Computed values

r2SCAN+rVV10//rev-vdW-DF2 run on the reaction Hhfac* → hfac* + H* on Ir(111), Hhfac: hexafluoroacetylacetone (enol), hfac: hexafluoroacetylacetonate (remark: the same calculation in rev-vdW-DF2 missed its lab check) finished: Ea from the adsorbed reactant = 0.82 eV, apparent activation energy relative to the gas-phase reactant = -1.56 eV
CCSD(T)//ωB97X-D3(BJ) run on the gas-phase dissociation [LiBr]2 → LiBr + LiBr (remark: not checked against measurements) finished: BDE(0 K) = 2.06 eV
HISS run on oxygen vacancy in amorphous In–Ga–Zn–O (In:Ga:Zn = 1:1:2), 162-atom sample no. 1, Fermi level at the conduction band minimum, against ½O2 (remark: a learned potential made the glass; not checked against measurements; corrected for the glass's own relaxation) finished: ΔEf(min) + ΔEm(long-range) for charge state +2 = 4.96 eV
transition-state theory on r2SCAN+rVV10 run on amorphous Si3N4 with 4.3 NH2 and 4.3 NH per nm², reaction N-H* + Hf(NMe2)4 → N-Hf(NMe2)3* + HNMe2 (Hf(NMe2)4 = tetrakis(dimethylamido)hafnium) at a full inhibitor layer of methanesulfonic acid (bound by MeSO3H + NH2* → CH3SO3* + NH3; 3.4 per nm²), 1.16 nm² cell, gas at 10 Pa (remark: not checked against measurements; its edge-sharing tetrahedra may be unusually reactive; one patch of a glass that a learned potential made; the slab has a lower form; with estimated vibrations) finished: Arrhenius activation energy for reaction from the adsorbed state (250 °C) = 2.10 eV, lg(A/s⁻¹) for the forward reaction of the adsorbed reactant, T = 250 °C = 13.1, log10 of the rate constant from the adsorbed state in s⁻¹ at 250 °C = -7.2, log10 of the probability of reaction per gas-surface collision at 250 °C = -23.6
LDA run on wurtzite AlN with Be on 12.5% of the cation sites and Hf on 12.5% of the cation sites, stress-free, one quasi-random Al36Be6Hf6N48 cell finished: open-circuit longitudinal sound velocity along the c axis = 8.43 km/s
LAK on r2SCAN geometries run on InGaZnO4 in the amorphous phase, Ga atom (neighbours O at 1.82, 1.86 and 1.89 Å; nearest metal Ga at 3.19 Å; 1.73 Å from the defect) with the most spin in its sphere at an O vacancy (charge +1; the missing O was bonded to 1 In, 1 Ga and 1 Zn; nearest metals Ga at 1.7 Å, Zn at 2.1 Å, In at 2.4 Å, Zn at 3.0 Å and Ga at 3.5 Å) (remark: a learned potential made the glass; this form is never the stable one in HSE06) finished: s-channel spin population in the atom's projector augmented-wave sphere = 0.112 electrons, np↑ − np↓ within the atomic PAW sphere = 0.113 electrons, l = 2 spin population in the atom's PAW augmentation sphere = 0.002 electrons
r2SCAN with HSE06 band edges run on diamond-cubic Ge, chlorine on a lattice site (remark: an unsure finite-size correction; spin-orbit coupling matters here, and is left out; a charge may not be stable; this method missed its lab check) finished: ε(+/0) − Ev = 0.25 eV, Ec − ε(+/0) = 0.51 eV
harmonic transition-state theory on rev-vdW-DF2 run on decomposition of surface-bound RuCl2(CO)2 to surface-bound RuCl(CO)2 and chlorine adatom on Ru(0001) (remark: this method missed its lab check on barriers) finished: log10 of the rate constant of the forward reaction in s⁻¹ at 200 °C = 11.5, log10 of the rate constant of the forward reaction in s⁻¹ at 300 °C = 11.7, log10 of the rate constant of the forward reaction in s⁻¹ at 400 °C = 11.9, log10 of the reverse rate coefficient in s⁻¹ per surface site at 300 °C, for unit coverages of the reacting species = 11.5
PBE0-D3(BJ) run on gaseous AlMe2(SMe) finished: R(Al-C), central atom-ligand = 1.948 Å, R(Al-S), central atom-ligand = 2.186 Å, IAO net atomic charge on the central aluminum atom = 1.01 e, QTAIM atomic charge q(Al) at the central atom = 2.27 e
optB88-vdW on rev-vdW-DF2 geometries run on bare Cu(100) surface, ordered monolayer of the phosphonic acid C2H7O3P (R-PO(OH)2 → RPO3H* + ½ H2, R = ethyl), 3.94 molecules per nm², 1 per cell (remark: this kind of calculation missed its lab check; such changes were mostly too negative; noisy by about 0.05 eV) finished: WF shift vs. uncoated substrate = -1.26 eV
r2SCAN run on Re (P6_3/mmc), H_i migration (remark: this method missed its lab check on activation energies) finished: [001] migration barrier ΔE_mig without zero-point vibrational energy (ZPVE) = 0.45 eV, zero-point-corrected activation energy for migration in the [001] direction = 0.54 eV
rev-vdW-DF2 run on dissociation step SiI2CH3(a) → CH3(a) + SiI2(a) on the Si-terminated (10-11) slab of hexagonal MoSi2 finished: dTS(C-Si), breaking bond = 2.19 Å, TS imaginary mode frequency with a frozen slab (absolute value) = 212 1/cm, total net Bader charge of the adsorbed species in the TS geometry = -0.42 e, zero-point energy contribution to the forward activation barrier = -0.07 eV
harmonic transition-state theory on r2SCAN+rVV10//rev-vdW-DF2 run on reaction SiCH3* + H* → CH4* + Si* on Si-terminated MnP-type RhSi(011) (axes b < a < c) (remark: the same calculation in rev-vdW-DF2 missed its lab check on barriers) finished: log10 of the forward reaction rate per site in s⁻¹ at unit coverages and 200 °C = -7.2, log10 of the forward reaction rate per site in s⁻¹ at unit coverages and 300 °C = -3.7, log10 of the forward reaction rate per site in s⁻¹ at unit coverages and 400 °C = -1.3, log10 of the reverse rate coefficient in s⁻¹ per surface site at 300 °C, for unit coverages of the reacting species = -3.3
r2SCAN run on zinc-blende SiGe (F-43m), Ga on Si's site next to Sb on Si's site, an ordered alloy, charge 0 (remark: such values missed their lab check; one k-point can split like atoms by about 0.3 eV) finished: Si 2p binding-energy shift from the defect-free crystal in the initial-state approximation (average of 4 atoms 5.2 Å from the defect center) = -0.10 eV, initial-state shift in Si 2p core-electron binding energy (ΔCEBE) from its perfect-crystal value, for a single atom 5.3 Å from the defect center = 0.11 eV, initial-state shift in Si 2p core-electron binding energy (ΔCEBE) from its perfect-crystal value, for a single atom 5.9 Å from the defect center = -0.13 eV
LDA run on trilayer MoS2–WS2–MoS2 stacked AbA–BcB–AbA from the bottom up, sites lettered from the bottom, anions in capitals, strained to a common lattice (remark: not checked against measurements) finished: a-axis lattice constant = 3.124 Å, out-of-plane potential difference (top minus bottom, in vacuum) = 0.0 mV, OOP 2D polarization (positive when pointing up) = 0.000 pC/m
r2SCAN ΔSCF on HSE06 geometries run on Si(001) with an overlayer of SiO2 (model 2), Si atom (bonded to 1 H at 1.49 Å and 3 Si at 2.36 to 2.39 Å; bonded to the added H; 2.5 Å into the Si from the interface) at a regular Si-Si bond with added 2 H (charge 0; 1.3 Å into the Si from the interface) in a stack (remark: atoms' shifts narrowly missed their lab check; one small model of the interface; atoms move off their sites; the named bond stays whole, and another breaks; the frozen core made Si's shifts 12% too large in test molecules) finished: Si 2p core-level shift relative to the mean binding energy inside defect-free Si = 0.16 eV
r2SCAN-D4//ωB97X-D3(BJ) run on gas-phase electron-impact dissociative ionization PtOBr + e⁻ → O⁺ + PtBr + 2e⁻ (remark: not checked against measurements; a ground state's spin is unsure) finished: 0 K thermochemical threshold energy = 18.36 eV
LC-ωPBE-D3(BJ)/SMD//B3LYP-D4 run on water-induced Si–N bond scission in aqueous Si(CH3)(OH)2-NHSiH3 (a molecular model of SiCN), 3 further explicit waters, in pure water, associative path (remark: this method missed its lab check) finished: ΔGRC relative to isolated reactants (T = 25 °C) = 19.4 kJ mol⁻¹, ΔG(separated reactants → intermediate adduct) at 25 °C = 97.1 kJ mol⁻¹, Gibbs free energy of the product complex relative to the separated reactants at 25 °C = -14.8 kJ mol⁻¹
PBE0-D3(BJ)//ωB97X-D3(BJ) run on gas-phase electron-impact dissociative ionization F3NO + e⁻ → O⁺ + NF3 + 2e⁻ (remark: not checked against measurements) finished: 0 K thermochemical threshold energy = 16.89 eV
r2SCAN run on In-Zn-O in the amorphous phase (In:Zn at. ratio 1:3), Zn atom (with a share of the trapped electrons; neighbours O at 1.98, 2.01 and 2.01 Å; nearest metal Zn at 2.45 Å; 2.57 Å from the defect) at interstitial H (charge -1; as a hydroxyl; nearest metals Zn at 2.3 Å, Zn at 2.5 Å, Zn at 2.6 Å, In at 2.7 Å and Zn at 3.0 Å) (remark: not checked against measurements; a learned potential made the glass; it may ionize in a larger cell; metals trap two of the electrons, and in HSE06 such forms are almost never as stable as charge +1; without the cell's charged background, about 0.2 eV higher per unit of positive charge; with the core hole its sign may differ) finished: initial-state contribution to the Zn 1s binding energy shift from the average over Zn atoms in the defect-free film = 0.34 eV, Zn 1s BE shift (initial state only, same atom, defective minus pristine) = 0.37 eV
LAK on r2SCAN geometries run on a-InGaZnO (In:Ga:Zn = 10:1:1), O atom (bonded to 3 In at 2.09 to 2.21 Å), defect-free, quenched sample 1 (remark: such values missed their lab check; a learned potential made the glass) finished: oxygen-17 quadrupolar coupling C_Q = 3.93 MHz
optB86b-vdW on r2SCAN geometries run on niobium nitride (Nb4N3) (I4/mmm), aluminum at the nitrogen position, the lowest of the inequivalent sites (remark: not checked against measurements) finished: solution energy of Al relative to bulk Al and N2 = 7.38 eV
ωB97X-D3(BJ) run on gaseous HfCl(NMe2), name: chloro(dimethylamido)hafnium finished: distance between Hf and Cl = 2.337 Å, distance between Hf and N = 1.987 Å, angle Cl-Hf-N = 134 °
r2SCAN with HSE06 band edges run on anatase TiO2, platinum at an interstitial site, in the growth that favours it most, with chemical potentials relative to the elements of 0 eV for Pt (remark: a lower state may be missing; an unsure finite-size correction; not checked against measurements) finished: charge-state +5 formation energy (EF at the VB maximum) = -6.66 eV, charge-state +4 formation energy (EF at the VB maximum) = -6.22 eV, formation energy ΔEf with the Fermi level at the center of the bandgap = 1.04 eV